First-principles data

At the r²SCAN level, the undissociated screw dislocation in In1 P1 [F-43m, no. 216] (Burgers vector 1/2⟨110⟩, line along ⟨110⟩, core structure: glide set, reconstructed with a double period, dipole array with cores 20 Å apart) (remark: this method missed its lab check; the lowest core is split in two, so its energy depends on the cell) shows an E_core − E_core(lowest structure in r2SCAN) of 0.011 eV/Å.